First-principles data

ordered PbSe0.5Te0.5 (space group I4_1/amd), (101) face, 11.2 Å thick layer; DFT-LDA; ionization energy: 4.74 eV
PtS2 (space group Pbca), sheet, 4 layers; DFT-LDA; ionization energy: 5.48 eV
Hg2MgTe3 (space group Imm2), (100) face, 9.2 Å thick layer; DFT-LDA; ionization energy: 5.44 eV
CdNaAs (space group F-43m), (110) face, 4.6 Å thick layer; r2SCAN+rVV10; ionization energy: 3.53 eV
AgYSe2 (space group P-42_1m), (001) face, 12.8 Å thick layer; GGA-PBEsol; ionization energy: 5.42 eV
CsClF6 (space group R-3m), (11-20) face, 14.3 Å thick layer; PBEsol+D3; ionization energy: 7.43 eV
CuAuY2Si2 (space group P-6m2), (11-20) face, 4.2 Å thick layer; GGA-PBEsol; ionization energy: 4.09 eV
CrInScF6 (space group C2), (100) face, 5.8 Å thick layer; GGA-PBEsol; ionization energy: 4.13 eV
Ti2GeO6 (space group C2/c), (010) face, 12.3 Å thick layer; GGA-PBEsol; ionization energy: 6.52 eV
HgCu2SiS3Se (space group Cm), (010) face, 11.6 Å thick layer; HSE12s+SOC; ionization energy: 6.54 eV
TlPO3 (space group P2_1/c), (001) face, 6.0 Å thick layer; GGA-PBEsol; ionization energy: 6.80 eV
P2S3 (space group Pmn2_1), two-dimensional (2D) nanosheet, N = 3 layers; rVV10; ionization energy: 6.13 eV
ZnBeS2 (space group Cm), (010) face, 5.4 Å thick layer; HSE; ionization energy: 6.95 eV
KRbSb2S4 (space group C2), (100) face, 15.2 Å thick layer; AM05; ionization energy: 4.23 eV
RhBiBr6, neutral missing Rh atom in a sheet, simulation box of 32 atoms; GGA-PBEsol; ionization energy: 6.55 eV
Ag5F4Br (space group I4/m), (100) surface, 7.8 Å film; HSEsol (remark: doubtful: the cells may differ in a second way, such as a distortion that only some of them made, so their differences needn't come from the stated change); ionization energy: 6.44 eV
cotunnite-type MnF2 (space group Pnma), (001) surface, 10.3 Å film; vdW-DF2 (remark: not the ground state); ionization energy: 5.86 eV
Zn3CdSe2Te2 (space group Cm), (010) face, 10.5 Å thick layer; HSE; ionization energy: 5.97 eV
SrSbO2Cl (space group P2_1/m), (010) face, 8.3 Å thick layer; GGA-PBEsol; ionization energy: 5.42 eV
Cu2ThP2 (space group P-3m1), (11-20) face, 4.0 Å thick layer; r²SCAN; ionization energy: 3.37 eV
ZnHgMgS3 (space group Imm2), (010) face, 8.0 Å thick layer; HSE; ionization energy: 6.38 eV
SnPS3, Tl incorporated on the Sn sublattice in a sheet, doped with 25% thallium; SCAN (remark: doubtful); ionization energy: 5.71 eV
2H-WTe2 (space group P6_3/mmc), two-dimensional (2D) nanosheet, 1 ML; r²SCAN; ionization energy: 4.85 eV
Cs3ClBr2 (space group P-3m1), (10-10) face, 13.0 Å thick layer; GGA-PBEsol; ionization energy: 4.85 eV
Al5NAs4 (space group Cm), (010) face, 3.8 Å thick layer; HISS; ionization energy: 6.31 eV
rock-salt PbPo, (110) face, 11.6 Å thick layer; HSE; ionization energy: 4.70 eV
MgTe (space group P4_2/mnm), (100) face, 15.5 Å thick layer; HSEsol; ionization energy: 6.67 eV
HgBaKSb (space group F-43m), (110) face, 14.4 Å thick layer; TM; ionization energy: 3.07 eV
GaF3, (10-10) film, about 7 Å thick; HSE; ionization energy: 11.39 eV
ordered InP0.75As0.25 (space group P3m1), (11-20) face, 8.4 Å thick layer; HISS; ionization energy: 5.97 eV
InScS3 (space group Cmc2_1), two-dimensional (2D) nanosheet, N = 2 layers; HISS; ionization energy: 7.55 eV
ordered Cd0.5Zn0.5S (space group Pmc2_1), (010) face, 20.6 Å thick layer; r²SCAN; ionization energy: 6.09 eV